Calculated properties

Q: What does evGW0@r2SCAN give for yttrium scandium gold oxide (YScAu2O6) (space group P2/m)?
A: The calculated band gap is 2.17 eV.

Task: estimate the r²SCAN result for Cu1 Fr5 O2 Te1 (space group P4/mmm) (remark: doubtful).
Answer: hole mass (harmonic mean over directions) 2.275 m_e

Q: What does r²SCAN give for AgRhCu3 intermetallic (space group P2/m)?
A: The density of states within about 0.4 eV of the Fermi level is 0.632 states/eV per atom, the shear modulus (Hill average) is 53.06 GPa, the Young's modulus (Hill average) is 143.5 GPa, the highest zone-centre vibration of the computed cell is 257.6 cm⁻¹, the energy of mixing from Rh2Cu3 and Ag2Cu3 in the R-3m structure is 86.51 meV/atom and the Poisson's ratio (Hill average) is 0.352.

Q: What does rSCAN give for B2 C1 Hf3 (space group I4/mmm)?
A: The density of states within about 0.2 eV of the Fermi level is 0.399 states/eV per atom.